According to DFT-r2SCAN, MgW4Ir5 (P4/mmm, tetragonal) has an a-axis lattice constant of 2.789 Å, a c-axis lattice parameter of 19.16 Å, a theoretical density of 19.17 g/cm³, a mean nearest-neighbor separation of 2.725 Å and a closest atom–atom distance of 2.674 Å.
According to DFT-r2SCAN, substitutional phosphorus on the nitrogen site in antiperovskite Cr3GaN (Pm-3m, cubic) (1 in 8) has an a-axis lattice constant of 3.841 Å, an avg. dopant–NN distance (6 neighbors) of 2.070 Å and a lattice volume change on a per-atom basis of 3.756 %.
According to DFT-r2SCAN, substitutional palladium on the germanium site in chalcopyrite CdGeAs2 (1 in 8) has an a-axis lattice constant of 5.994 Å, a c-axis lattice parameter of 11.24 Å, an avg. dopant–NN distance (4 neighbors) of 2.409 Å and a lattice volume change on a per-atom basis of -0.205 %.
At the DFT-HSE06 level, substitutional sodium on the gallium site (site 2 of 2) in hexagonal Ga2S3 (1 in 12) shows an a-axis lattice constant of 6.563 Å, a c-axis lattice parameter of 18.23 Å, an avg. dopant–NN distance (4 neighbors) of 2.739 Å and a lattice volume change on a per-atom basis of 2.361 %.
At the DFT-r2SCAN level, Sr2CuO2ClI (I4mm, tetragonal) shows an a-axis lattice constant of 3.993 Å, a c-axis lattice parameter of 18.26 Å, a theoretical density of 4.942 g/cm³, a mean nearest-neighbor separation of 2.486 Å and a mean nearest-neighbour (NN) distance of chlorine for a coordination number of 5 of 2.993 Å.
At the r²SCAN+D3(BJ) level, GaS (C2/m) shows an a-axis lattice constant of 16.00 Å, a cell length b of 3.579 Å, a c-axis lattice parameter of 9.395 Å, a theoretical density of 3.886 g/cm³, a mean nearest-neighbor separation of 2.330 Å and an angle between the a and c axes of the conventional cell of 104.1 deg. When GaS (hexagonal (lamellar), P63/mmc) is measured, the density is 3.86 g/cm³.
At the DFT-r2SCAN level, substitutional titanium on the vanadium site in L12 VRh3 (1 in 8) shows an a-axis lattice constant of 3.780 Å, an avg. dopant–NN distance (12 neighbors) of 2.698 Å and a lattice volume change on a per-atom basis of 0.453 %.
According to DFT-r2SCAN, Y substituting for Hf (site 1 of 2) in CaHf3Pd12 (P4/mmm) (1 in 6) has an a-axis lattice constant of 4.018 Å, a c-axis lattice parameter of 16.12 Å, an avg. dopant–NN distance (12 neighbors) of 2.866 Å and a lattice volume change on a per-atom basis of 1.082 %.
At the DFT-r2SCAN level, substitutional gallium on the germanium site in TiIrGe (P-62c, hexagonal) (1 in 12) shows an a-axis lattice constant of 6.881 Å, a c-axis lattice parameter of 6.771 Å, an avg. dopant–NN distance (4 neighbors) of 2.591 Å and a lattice volume change on a per-atom basis of -0.138 %.
According to DFT-r2SCAN, substitutional tin on the phosphorus site (site 1 of 4) in ordered GaP0.5As0.5 (Pm, monoclinic) (1 in 8) has an a-axis lattice constant of 6.814 Å, a cell length b of 3.965 Å, a c-axis lattice parameter of 13.21 Å, an avg. dopant–NN distance (4 neighbors) of 2.558 Å and a lattice volume change on a per-atom basis of 2.369 %.
At the DFT-r2SCAN level, Rb2LiFeF6 (Fm-3m) shows an a-axis lattice constant of 8.176 Å. In the lab, Rb2LiFeF6 (Fm-3m) shows a = 8.244 Å (elpasolite, metastable high-pressure phase, diffraction).
According to DFT-r2SCAN, PtPd9Sn2 (P4/mmm, tetragonal) has an a-axis lattice constant of 3.997 Å and a c-axis lattice parameter of 11.77 Å.
According to DFT-r2SCAN, V6RhCo (Pm-3, cubic) has an a-axis lattice constant of 4.685 Å.
According to DFT-r2SCAN, Ti2Ru (P4/mmm, tetragonal) has an a-axis lattice constant of 3.070 Å and a c-axis lattice parameter of 9.756 Å.
According to DFT-r2SCAN, Ta2CrMn3 (R-3m, rhombohedral) (remark: doubtful) has an a-axis lattice constant of 4.968 Å and a c-axis lattice parameter of 11.66 Å.
At the DFT-r2SCAN level, substitutional phosphorus on the germanium site (site 2 of 9) in Ge9Si5 (Cm, monoclinic) (1 in 27) shows an a-axis lattice constant of 6.840 Å, a cell length b of 3.941 Å, a c-axis lattice parameter of 22.61 Å, an avg. dopant–NN distance (4 neighbors) of 2.396 Å and a lattice volume change on a per-atom basis of -0.315 %.
At the DFT-r2SCAN level, Fe substituting for Co (site 1 of 2) in Ta2Ru3Co3 (Pmm2) (1 in 12) (remark: doubtful: the cells may be in different spin or electronic states, so their differences needn't come from the stated change) shows an a-axis lattice constant of 3.757 Å, a cell length b of 5.431 Å, a c-axis lattice parameter of 5.335 Å, an avg. dopant–NN distance (12 neighbors) of 2.674 Å and a lattice volume change on a per-atom basis of 3.107 %.
At the DFT-HSE06 level, substitutional manganese on the platinum site in PtN2 (Pa-3, cubic) (25% Mn) shows an a-axis lattice constant of 4.768 Å, an avg. dopant–NN distance (6 neighbors) of 2.058 Å and a lattice volume change on a per-atom basis of -0.936 %.
According to DFT-r2SCAN, ordered Cd0.25Zn0.75O (P2_1, monoclinic) has an a-axis lattice constant of 5.731 Å, a cell length b of 5.523 Å and a c-axis lattice parameter of 6.718 Å.
According to DFT-HSE06, substitutional phosphorus on the oxygen site (next to 2 Sn) in Ruddlesden-Popper Ba2SnO4 (1 in 20) has an a-axis lattice constant of 4.259 Å, a c-axis lattice parameter of 13.25 Å, an avg. dopant–NN distance (2 neighbors) of 2.411 Å and a lattice volume change on a per-atom basis of 5.126 %.
According to DFT-r2SCAN, substitutional gallium on the cobalt site in CoB2O4 (C2/c, monoclinic) (12.5% Ga) (remark: not the ground state) has an a-axis lattice constant of 9.362 Å, a cell length b of 5.543 Å, a c-axis lattice parameter of 4.406 Å, an avg. dopant–NN distance (6 neighbors) of 2.042 Å and a lattice volume change on a per-atom basis of 0.779 %.
According to DFT-r2SCAN, substitutional phosphorus on the oxygen site (site 4 of 4) in RbSO4F (P-1, triclinic) (1 in 16) has an a-axis lattice constant of 5.621 Å, a cell length b of 5.827 Å, a c-axis lattice parameter of 7.520 Å, a mean separation between the doped site and its nearest neighbour (NN) of 1.616 Å and a lattice volume change on a per-atom basis of 6.172 %.
According to DFT-r2SCAN, substitutional copper on the zinc site in ordered Mg0.75Zn0.25O (P-43m, cubic) (1 in 4) has an a-axis lattice constant of 4.555 Å, an avg. dopant–NN distance (4 neighbors) of 1.995 Å and a lattice volume change on a per-atom basis of -0.056 %.
At the DFT-PBEsol level, substitutional nickel on the manganese site in Cu3Au-type MnPt3 (1 in 8) shows an a-axis lattice constant of 3.866 Å, an avg. dopant–NN distance (12 neighbors) of 2.723 Å and a lattice volume change on a per-atom basis of -0.448 %.
According to DFT-r2SCAN, substitutional hafnium on the tantalum site in Ta3Ni (Pm-3n, cubic) (1 in 24) has an a-axis lattice constant of 5.073 Å, an avg. dopant–NN distance (14 neighbors) of 2.970 Å and a lattice volume change on a per-atom basis of 0.504 %.
At the DFT-PBEsol level, substitutional cadmium on the tin site in Ca3Ir4Sn4 (I-42m, tetragonal) (1 in 12) shows an a-axis lattice constant of 7.975 Å, a c-axis lattice parameter of 7.965 Å, an avg. dopant–NN distance (4 neighbors) of 2.696 Å and a lattice volume change on a per-atom basis of 0.064 %.
According to DFT-r2SCAN, substitutional sodium on the tantalum site (3-fold site) in Ta4AlC3 (P6_3/mmc, hexagonal) (12.5% Na) has an a-axis lattice constant of 3.135 Å, a c-axis lattice parameter of 25.14 Å, an avg. dopant–NN distance (3 neighbors) of 2.525 Å and a lattice volume change on a per-atom basis of 4.771 %.
According to r²SCAN+D3(BJ), ZrSn3S6Se2 (P3m1, trigonal) has an a-axis lattice constant of 3.697 Å and a c-axis lattice parameter of 24.12 Å.
At the DFT-r2SCAN level, Zn substituting for Cu (next to 8 Cu) in Pd3Cu4 (R-3) (1 in 16) shows an a-axis lattice constant of 11.10 Å, a c-axis lattice parameter of 5.148 Å, an avg. dopant–NN distance (8 neighbors) of 2.550 Å and a lattice volume change on a per-atom basis of 0.380 %.
At the DFT-PBEsol level, substitutional indium on the gallium site in RuGa (P4/mmm, tetragonal) (under -1.5% of biaxial strain in the (001) plane, 6.25% In) shows an a-axis lattice constant of 2.946 Å, a c-axis lattice parameter of 3.068 Å, an avg. dopant–NN distance (8 neighbors) of 2.655 Å and a lattice volume change on a per-atom basis of 1.008 %.
According to DFT-r2SCAN, substitutional cadmium on the indium site in NaAgIn2Te4 (I-42m, tetragonal) (1 in 8) has an a-axis lattice constant of 6.407 Å, a c-axis lattice parameter of 14.00 Å, an avg. dopant–NN distance (4 neighbors) of 2.834 Å and a lattice volume change on a per-atom basis of -0.194 %.
According to DFT-r2SCAN, substitutional germanium on the carbon site (site 2 of 4) in TiNb7Al4C4 (P3m1, trigonal) (25% Ge) has an a-axis lattice constant of 3.076 Å, a c-axis lattice parameter of 29.73 Å, an avg. dopant–NN distance (6 neighbors) of 2.772 Å and a lattice volume change on a per-atom basis of 5.234 %.